First-principles data

With r²SCAN on r²SCAN+rVV10 geometries, we obtain for a surface Ru atom (bonded to O and 9 Ru, and to Cl of the adsorbate; 1.1 Å below the adsorbate-free surface's top heavy atom; one of 2 alike) beside reacted HCl (split into Cl (on Ru) and H (on Ru)) on (0001) face of ruthenium with 25% of its hcp hollows filled by oxygen in a 2×2 superstructure (coverage 0.99 per nm²) (remark: other products may be lower) a Bader charge of Ru (ground state) of 0.31 e and a Bader charge of Ru (with the core hole, counting its charge) of 0.00 e.